Calculated properties

1. tetragonal MgPt15Si8 (I-4m2, no. 119), dilute Mg dopant: r2SCAN (remark: with the Mg on Si) impurity solution enthalpy -1.28 eV, dopant solution energy at the solubility limit 0.64 eV, volume change per dopant atom 4.0 Å3, dopant–vacancy binding energy -0.23 eV
2. SrSc8In23 (P4/mmm), dilute Sr solute: r2SCAN (remark: with the Sr on Sc) impurity solution enthalpy -1.20 eV, dopant solution energy at the solubility limit 0.63 eV, volume change per dopant atom 18.3 Å3, dopant–vacancy binding energy -0.07 eV